According to HSE06, Ta on the Hf site next to Mg on the Hf site (TaHf–MgHf) in monoclinic hafnium oxide (charge 0, spin 1/2, about C1 symmetry, nucleus: Hf with 7 O at 2.04 to 2.23 Å, 2.23 Å from the atom with the most spin) (remark: this charge is never the stable one) has a Voronoi spin population of the atom of -0.011 electrons, a p-orbital spin population in the atom's PAW sphere of -0.001 electrons and an integrated d spin density inside the atomic PAW sphere of -0.011 electrons.

According to PBEsol on HSE06 geometries, Mg on the Si site next to Al on the Si site (MgSi–AlSi) in 4H-silicon carbide (4H polytype, charge 0, spin 3/2, on the hexagonal site of Si and the quasi-cubic site of Si, about Cs symmetry, nucleus: Si with 4 C at 1.85 to 1.89 Å, 3.84 Å from the atom with the most spin, mean of 4 alike) has a Voronoi spin population of the atom of 0.012 electrons.

According to DD-PBE0 on HSE06 geometries, Al on La's site next to Zr on La's site in hexagonal La2O3 (space group P-3m1) (charge 0, spin 1/2, about Cs symmetry, nucleus: La with 7 O at 2.39 to 2.74 Å, 3.54 Å from the atom with the most spin, mean of 2 alike) (remark: this charge is never the stable one) has a Voronoi spin population of the atom of 0.044 electrons.

According to PBEsol on HSE06 geometries, Hf on the Al site next to Ge on the Al site (HfAl–GeAl) in AlN (aluminum nitride) (charge -1, spin 1/2, about Cs symmetry, nucleus: Al with 4 N at 1.86 to 1.90 Å, 3.33 Å from the atom with the most spin, mean of 2 alike) has a Voronoi spin population of the atom of 0.008 electrons.

At the r2SCAN on HSE06 geometries level, substitutional Se next to substitutional S (SeSi–SSi) in Si (silicon) (charge +1, spin 1/2, about C3v symmetry, nucleus: Si with 3 Si at 2.33 to 2.35 Å and 1 Se at 2.41 Å, 4.77 Å from the atom with the most spin, mean of 3 alike) (remark: probably depends on the cell's size; sensitive to the k-mesh) shows a Voronoi spin population of the atom of 0.048 electrons.

According to PBEsol on HSE06 geometries, P on Si's site next to a vacancy of Hf in HfSiO4 (space group I41/amd) (charge 0, spin 1/2, about C1 symmetry, nucleus: Hf with 8 O at 2.10 to 2.27 Å, 4.55 Å from the atom with the most spin) (remark: this charge is never the stable one) has a Voronoi spin population of the atom of -0.001 electrons.

At the HSE06 level, W on the Hf site next to Al on the Hf site (WHf–AlHf) in HfZrO4 (HZO) (space group Pc, #7) (polar orthorhombic phase, Hf and Zr in alternate (001) planes, charge 0, spin 1/2, about C1 symmetry, nucleus: Zr with 7 O at 2.01 to 2.35 Å, 3.46 Å from the atom with the most spin) shows a Voronoi spin population of the atom of 0.003 electrons, a spin-up minus spin-down s occupation in the atom's PAW sphere of 0.002 electrons and an integrated d spin density inside the atomic PAW sphere of 0.002 electrons.

According to HSE06, Nb on the Zr site next to N on the O site (NbZr–NO) in monoclinic zirconia (space group P2_1/c, #14) (charge -1, spin 1/2, on the O site with 4 Zr at a mean 2.21 Å, about C1 symmetry, nucleus: Nb with 6 O at 2.03 to 2.28 Å and 1 N at 2.04 Å, part of the defect and with the most spin) has a Voronoi spin population of the atom of 0.766 electrons, a spin-up minus spin-down s occupation in the atom's PAW sphere of 0.005 electrons, a p-orbital spin population in the atom's PAW sphere of 0.007 electrons and an integrated d spin density inside the atomic PAW sphere of 0.741 electrons.